Simulation summary

adlayer of dmbd on Ru(0001), 1.59 nm² cell, dmbd: 2,3-dimethylbutadiene | RPBE//rev-vdW-DF2 (remark: not checked against measurements) | E_ads per adsorbate at 0.6 nm⁻² (average, negative = bound): -0.62 eV | E_ads per adsorbate at 1.3 nm⁻² (average, negative = bound): -0.56 eV | E_ads per adsorbate at 1.9 nm⁻² (average, negative = bound): -0.47 eV | E_ads per adsorbate at 2.5 nm⁻² (average, negative = bound): -0.23 eV